Calculated properties

Cr₂InTe₄ (I4₁/amd, No. 141) by hybrid DFT (HSE06) → density of states within about 0.4 eV of the Fermi energy 0.233 states/eV per atom, spin polarization near the Fermi level 79.75 %, maximum site-projected spin moment 3.685 Bohr magnetons
Sb₈Te₃ (C2/m, No. 12), sulfur at the tellurium position (6-fold site), sublattice concentration 1/9 by DFT (r2SCAN) (remark: doubtful) → density of states within about 0.4 eV of the Fermi energy 0.154 states/eV per atom
Cu₂ZnGeS₂Te₂ (Fmm2, No. 42), aluminum at the germanium position, sublattice concentration 1/4 by DFT (LDA) → density of states within about 0.4 eV of the Fermi energy 0.186 states/eV per atom
Mn₄FeGe₃ (P-31m, No. 162), neutral iron antisite on the germanium site, 32 atoms/cell by DFT-PBEsol → density of states within about 0.4 eV of the Fermi energy 0.784 states/eV per atom, spin polarization near the Fermi level -20.27 %, net spin magnetic moment per cell 52.48 Bohr magnetons, maximum site-projected spin moment 3.134 Bohr magnetons
Fe₃PtPd₂Ni₂ (Cm, No. 8), neutral missing nickel atom, 32 atoms/cell by mBEEF → density of states within about 0.4 eV of the Fermi energy 0.657 states/eV per atom, spin polarization near the Fermi level -57.54 %, net spin magnetic moment per cell 46.19 Bohr magnetons, maximum site-projected spin moment 3.279 Bohr magnetons
Y₂FePt₃Ge₄ (P-4m2, No. 115) by optB88-vdW → density of states within about 0.4 eV of the Fermi energy 0.525 states/eV per atom
Fe₉Co₂Pt (P4/mmm, No. 123), neutral platinum antisite on the iron site (next to 4 Co and 10 Fe), 24 atoms/cell by DFT (LDA) → density of states within about 0.4 eV of the Fermi energy 0.982 states/eV per atom, spin polarization near the Fermi level -33.61 %, net spin magnetic moment per cell 52.37 Bohr magnetons, maximum site-projected spin moment 2.645 Bohr magnetons
Fe3Pt (Pm-3n), Ni substituting for Pt, 1 in 8 by MS-PBEl → density of states within about 0.4 eV of the Fermi energy 0.565 states/eV per atom, spin polarization near the Fermi level -44.52 %, net spin magnetic moment per cell 71.18 Bohr magnetons, maximum site-projected spin moment 2.832 Bohr magnetons
Pd₆Ge₂S (P31m, No. 157) by EV93 → density of states within about 0.4 eV of the Fermi energy 0.405 states/eV per atom
Co₈Si (I4/mmm, No. 139) by DFT-PBEsol → density of states within about 0.4 eV of the Fermi energy 1.129 states/eV per atom, spin polarization near the Fermi level -46.21 %, maximum site-projected spin moment 1.437 Bohr magnetons
FeMnCo2Ni8 (P-31m) by WC → density of states within about 0.4 eV of the Fermi energy 1.236 states/eV per atom, spin polarization near the Fermi level -39.56 %, maximum site-projected spin moment 2.832 Bohr magnetons
BaCaZnIn (F-43m, No. 216), sodium at the calcium position, sublattice concentration 1/8 by r2SCAN+D3(BJ) (remark: doubtful) → density of states within about 0.4 eV of the Fermi energy 0.700 states/eV per atom
NbMoPt₂Al₄ (Pmm2, No. 25), neutral missing platinum atom (next to 6 Al, 4 Nb and 2 Pt), 32 atoms/cell by DFT-PBEsol → density of states within about 0.4 eV of the Fermi energy 0.571 states/eV per atom
CdI2-type palladium ditelluride, gold at the palladium position, sublattice concentration 1/9 by HSE03 → density of states within about 0.4 eV of the Fermi energy 0.408 states/eV per atom
Sr₂ZrAlO₆ (Fm-3m, No. 225), tungsten at the zirconium position, sublattice concentration 1/4 by WC → density of states within about 0.4 eV of the Fermi energy 0.325 states/eV per atom
PuNiC₂ (Amm2, No. 38), sulfur at the carbon position, x_S = 25% by DFT (LDA) → density of states within about 0.4 eV of the Fermi energy 1.621 states/eV per atom, spin polarization near the Fermi level 83.33 %, net spin magnetic moment per cell 9.803 Bohr magnetons, maximum site-projected spin moment 4.792 Bohr magnetons
RhPt2ZnO6 (Cmmm), Pd substituting for Pt, 1 in 6 by DFT-PBEsol → density of states within about 0.4 eV of the Fermi energy 0.300 states/eV per atom, spin polarization near the Fermi level -19.69 %
VSn2TaSe8 (P2/m), Bi substituting for Se (next to 1 Sn and 2 Ta), 1 in 16 by r2SCAN+D3(BJ)-ATM → density of states within about 0.4 eV of the Fermi energy 0.308 states/eV per atom, spin polarization near the Fermi level 33.53 %, net spin magnetic moment per cell 3.706 Bohr magnetons, maximum site-projected spin moment 1.678 Bohr magnetons
Ru₂Rh (P3m1, No. 156) by WC+SOC → density of states within about 0.4 eV of the Fermi energy 0.969 states/eV per atom
TaNb₄Cu₄Si₄ (I4/m, No. 87), neutral missing niobium atom, 26 atoms/cell by DFT-PBEsol → density of states within about 0.4 eV of the Fermi energy 0.419 states/eV per atom
CaPt₃P (Pm, No. 6) by vdW-DF3-opt1 → density of states within about 0.4 eV of the Fermi energy 0.453 states/eV per atom
FeCo4Pd5PtCu (Pm) by hybrid DFT (HSE06) (remark: doubtful: the cell isn't fully relaxed) → density of states within about 0.4 eV of the Fermi energy 0.264 states/eV per atom, spin polarization near the Fermi level -29.32 %, maximum site-projected spin moment 3.665 Bohr magnetons
ScHf₂ZrN₄ (P2/m, No. 10), sulfur at the nitrogen position (next to 3 Hf, 1 Sc and 2 Zr), sublattice concentration 1/16 by r2SCAN+D3(BJ)-ATM → density of states within about 0.4 eV of the Fermi energy 0.278 states/eV per atom
SmNi₂Ge₂ (I4/mmm, No. 139) by DFT-PBEsol → density of states within about 0.4 eV of the Fermi energy 2.140 states/eV per atom, spin polarization near the Fermi level 64.74 %, maximum site-projected spin moment 5.513 Bohr magnetons